1. TaCo [Pm3̄m]: GGA-PBEsol (remark: not the ground state; doubtful) bulk modulus 168 GPa
2. Sc₂CuSiN₄ [P6̄m2]: SevenNet-l3i5 (machine-learned potential) bulk modulus 147 GPa